Hf₀.₅Zr₀.₅O₂ with the monoclinic P21/c structure, Sc acceptors on 6.25% of the cation sublattice, O-site vacancies (1.56%) providing charge compensation, epitaxially strained to the (111) plane of the polar phase at +3% biaxial strain, in its own lowest-energy orientation, single Hf₁₅Zr₁₅Sc₂O₆₃ SQS; HSE06 on r²SCAN+rVV10 geometries (remark: not checked against measurements); ΔE vs. polar Pca21 film -43.4 meV per formula unit
Al(N(CH₃)₂)Cl₂* → AlCl₂* + N(CH₃)₂* over the Al/Ir-terminated IrAl (110) surface; harmonic transition-state theory on r²SCAN+rVV10//rev-vdW-DF2 (remark: the same calculation in rev-vdW-DF2 missed its lab check on barriers); decadic logarithm of the forward rate coefficient in s⁻¹ at 200 °C 4.4; decadic logarithm of the forward rate coefficient in s⁻¹ at 300 °C 5.8; decadic logarithm of the forward rate coefficient in s⁻¹ at 400 °C 6.9; log10 kb (s⁻¹ per site, unit coverages) at 300 °C 8.6; log10 of the reactive sticking coefficient at 300 °C 0.0
Pd adatom on a Fe₂P-type Pd₂Si(0001) surface terminated by both Pd and Si atoms, without reconstruction, thermodynamically most stable termination; r²SCAN (remark: not checked against measurements; the crystal distorts easily, so it may depend on the cell); effective formation energy for the stoichiometric composition of the bulk at 300 °C, relative to that bulk 0.67 eV
hydroxylated monoclinic HfO₂ (1̄11) slab, 2.3 terminal OH and 2.3 bridging OH per nm², 0.8 OH per nm² replaced by Br, cell area 1.31 nm²; rev-vdW-DF2//r²SCAN+rVV10; surface-modification-induced change in vacuum level relative to the electrostatic potential at the slab center -0.12 eV
MeSH adsorbed on bare W(110), coverage 0.88 per nm², intact; r²SCAN+rVV10 (remark: this method missed its lab check; at best metastable, as a reacted form is lower in r2SCAN+rVV10); binding energy to the surface (negative if bound) -1.89 eV
HI(ads) on RuAl(100) with Al termination; detailed balance with unit sticking on r²SCAN+rVV10//rev-vdW-DF2 (remark: the same calculation in rev-vdW-DF2 missed its lab check on binding energies); log10 k_des(200 °C) in s⁻¹ 11.3; log10 k_des(300 °C) in s⁻¹ 11.8; log10 k_des(400 °C) in s⁻¹ 12.1
gas-phase abstraction Rh(acac)(cod) + OH → Rh(CH3C(O)CHC(CH2)O)(cod) + H2O, acac: acetylacetonate, cod: 1,5-cyclooctadiene; PW6B95-D3(BJ)//ωB97X-D3(BJ) (remark: the same calculation in ωB97M-V missed its lab check on activation energies; part of the path wasn't followed, so the barrier may be higher); 298 K activation enthalpy for the doublet channel measured from the separated-reactant asymptote -13.8 kJ mol⁻¹
amorphous WO3 with 4.1 OH per nm² (a model of tungsten's native oxide), reaction O-H* + HfCp2Cl2 → O-Hf(C5H5)2Cl* + HCl (HfCp2Cl2 = dichlorobis(cyclopentadienyl)hafnium), 1.46 nm² cell; HSE06-D3(BJ)//r²SCAN+rVV10 (remark: not checked against measurements; a structure isn't fully relaxed; one patch of a glass that a learned potential made); E(adsorbed products) − E(separated reactants) -1.06 eV; E(separated products) − E(separated reactants) -0.49 eV; byproduct desorption energy, E_des 0.56 eV
a-HfO₂/a-SiO₂ stack, O vacancy (charge 0; 5.5 Å into the amorphous HfO2 from the interface; nearest its centre are Hf at 2.0 Å, Hf at 2.1 Å and Hf at 2.2 Å) in a stack; PBEsol on HSE06 geometries (remark: atoms' shifts narrowly missed their lab check; one small model of the interface); defect-induced initial-state O 1s binding-energy shift averaged over 2 atoms 3.7 Å from the defect center 0.05 eV; Hf 4f ΔBE due to the defect (initial state, single atom, r = 3.8 Å from the defect centre) 0.06 eV
gas-phase dissociative ionization e⁻ + (CH2SiCl2)2 → C2H4Cl3Si2⁺ (SMILES Cl[Si]1C[Si](Cl)(Cl)C1) (rearranged) + Cl + 2 e⁻, parent molecule: 1,1,3,3-tetrachloro-1,3-disilacyclobutane; B2GP-PLYP-D3(BJ)//ωB97X-D3(BJ) (remark: not checked against measurements); thermochemical threshold at 0 K 11.88 eV
OH-bearing a-InGaZnO₄ + 6.9 HCl(ads)/nm² in a rearranged geometry, cell area 1.16 nm²; r²SCAN+rVV10 (remark: a rebuilt layer, which a real surface needn't reach; one patch of a glass that a learned potential made); average Bader charge on added H atoms coordinated to 1 O 0.63 e; mean H-O bond length for added hydrogen bonded to 1 O 0.989 Å
zinc blende gallium antimonide (F4̄3m), Zn interstitial defect (Znᵢ), dopant-favourable growth limit, μ_Zn − μ_Zn(elemental) = 0 eV; r²SCAN+rVV10 with HSE06 band edges (remark: an unsure finite-size correction; a lower state may be missing; not checked against measurements); formation energy E_f of the defect with charge +2 for a Fermi level at the top of the valence band 1.60 eV; formation energy E_f of the defect with charge +1 for a Fermi level at the top of the valence band 1.80 eV; formation energy E_f of the defect with charge 0 for a Fermi level at the top of the valence band 1.97 eV; energy of defect formation with the Fermi level at the gap centre 1.97 eV
hydroxylated m-ZrO₂(1̄11) with 4.5 bridging OH/nm², reaction C3H9OSi* + H2 → C3H10OSi + H* at a full inhibitor layer of (dimethylamino)trimethylsilane (bound by SiMe3(NMe2) + H* → SiC3H9* + C2H7N; 3.0 per nm²), supercell area of 1.33 nm²; r²SCAN+rVV10; QTAIM charge of the reacting Zr atom at the transition state 2.64 e; QTAIM charge of the reacting O atom at the transition state -1.47 e
NH₂- and H-covered AlN(101̄0), each outermost Al bearing one NH₂ and each outermost N one H, reaction N-H* + AlMe3 → N-AlMe2* + CH4 (first ligand exchange), surface supercell of 0.93 nm²; ωB97M-V//r²SCAN+rVV10 (remark: not checked against measurements; includes a rearrangement after desorption; other bonds change too); E_des (product) -0.04 eV
gaseous AlMe(O2CH)⁺, singlet, cation of: (formato)(methyl)aluminium; ωB97X-D3(BJ); central atom–ligand distance d(Al–C) 1.896 Å; central atom–ligand distance d(Al–O) 1.840 Å; C-Al-O bond angle 144 °; θ(O–Al–O) 72 °
the gas-phase dissociation Zr(NMe2)(OH)3 → Zr(NMe2)(OH)2 + OH; PBE0-D3(BJ)//ωB97X-D3(BJ) (remark: not checked against measurements); 0 K bond dissociation energy 5.17 eV
third transition state in the aqueous cleavage of the Si-O bond of SiF3-OSiH3 (a cluster model of SiO2) by water (helped by ethylenediamine), 3 further explicit waters, etchant at 1 mol/L, associative path; at this point: Si-O breaks and H transfer; ωB97M-V/SMD//B3LYP-D4; Si–O(leaving group) Wiberg bond index 0.14; intrinsic atomic orbital (IAO) charge on the Si center 1.96 e; IAO-derived partial atomic charge on the O being displaced -0.90 e
acetic acid adsorbed on hydroxylated hexagonal La2O3(0001), with 10.0 OH per nm², not dissociated, surface concentration 0.83E14 cm-2; r²SCAN+rVV10 (remark: not checked against measurements; one of several forms of this termination; the surface is metastable, as it has a lower form; at best metastable, as a reacted form is lower in r2SCAN+rVV10; a bond of the surface opens); binding energy to the surface (negative if bound) -0.88 eV
ordered Hf₀.₅Zr₀.₅O₂ (Pc), complex formed by a F-on-O substitution and an Al-on-Zr substitution (F_O–Al_Zr), polar orthorhombic phase, Hf and Zr in alternate (001) planes, charge 0, on the O site with 2 Zr at 2.04 to 2.16 Å and 1 Hf at 2.13 Å, atom: Al with 5 O at 1.90 to 1.98 Å and 1 F at 1.98 Å, part of the defect; PBEsol ΔSCF on r²SCAN geometries (remark: such values missed their lab check, which had only other elements); Al 2p core-level shift with respect to Al_Hf in the -1 charge state 0.33 eV
silicon carbodiimide nitride (Aea2), P-on-N substitution (P_N), on the 8b site with 1 C neighbours at a mean 1.21 Å, with chemical potentials relative to the elements of -1.09 eV for P and 0 eV for N; r²SCAN with HSE06 band edges (remark: the host itself is unstable; the chemical potentials are unsure; not converged with the cell's size; not checked against measurements); formation energy E_f of the defect with charge +2 for a Fermi level at the top of the valence band 1.66 eV; formation energy E_f of the defect with charge +1 for a Fermi level at the top of the valence band 2.53 eV; formation energy E_f of the defect with charge 0 for a Fermi level at the top of the valence band 3.72 eV; energy of defect formation with the Fermi level at the gap centre 3.72 eV
a-In–Ga–Zn–O with cation ratio In:Ga:Zn = 2:2:1, O atom (bonded to 2 In and 1 Ga; 2.99 Å from the defect) at interstitial H (charge -1; as H on metal; nearest metals Ga at 1.8 Å, In at 1.9 Å, Ga at 2.8 Å, In at 3.1 Å and In at 3.3 Å); r²SCAN (remark: not checked against measurements; a learned potential made the glass; usually not the lowest form at this charge; without the cell's charged background, about 0.2 eV higher per unit of positive charge; with the core hole its sign may differ); initial-state O 1s core-level binding energy shift relative to the O average in the defect-free film -0.67 eV; initial-state oxygen 1s core-electron binding energy minus that of the same atom without the defect -0.26 eV
chlorine-terminated Si(001)-2×1 surface with one phosphorus atom just beneath the reaction site, reaction GeH4(g) + Cl* → H* + GeH3Cl(g) (exchange with a surface group; the two bonds swap partners) at a surface Si atom, surface supercell of 2.36 nm²; transition-state theory on RPBE//r²SCAN+rVV10 (remark: not checked against measurements; a lower path may exist); log10 of the gas-surface reaction rate in s⁻¹ per free site at a reactant gas pressure of 1 Torr and 400 °C -11.5; log10 of the gas-surface reaction rate in s⁻¹ per free site at a reactant gas pressure of 1 Torr and 600 °C -8.0; log10 of the gas-surface reaction rate in s⁻¹ per free site at a reactant gas pressure of 1 Torr and 800 °C -5.7; log10 of the gas-surface reaction rate in s⁻¹ per free site at a reactant gas pressure of 1 Torr and 1000 °C -4.1
Si(111), with one H on each top Si atom, etch step (*Si)GeH2F + H2O(g) → *SiH + GeH2F(OH)(g) (H2O breaking the last Ge-Si back bond), 1.15 nm² cell; transition-state theory on HSE06-D3(BJ)//r²SCAN+rVV10 with a ωB97M-V cluster correction (remark: r2SCAN+rVV10 missed its lab check on barriers); log₁₀[r(1 Torr, 25 °C)/s⁻¹] for reaction from the gas phase (r per free site) -23.7; log₁₀[r(1 Torr, 250 °C)/s⁻¹] for reaction from the gas phase (r per free site) -12.6; log₁₀[r(1 Torr, 600 °C)/s⁻¹] for reaction from the gas phase (r per free site) -6.5; log10 k (k in s⁻¹, reaction from the adsorbed state, 25 °C) -17.9; log10 k (k in s⁻¹, reaction from the adsorbed state, 250 °C) -5.4
monoclinic HfO2(001) between Ti3AlC(001) electrodes, C atom (bonded to 6 Ti at 2.04 to 2.16 Å; 4.0 Å from the defect's centre; 2.0 Å into the electrode from the electrode's outer plane) at a C vacancy (2.0 Å into the electrode from the electrode's outer plane) in a stack; LAK ΔSCF on r²SCAN geometries (remark: atoms' shifts narrowly missed their lab check; one small model of the interface; the stack's own moments are left out); C 1s XPS peak position in binding energy (EF = 0, calibrated to one measured peak) 282.07 eV; C 1s binding energy shift with respect to the average peak position within the electrode without the defect 0.06 eV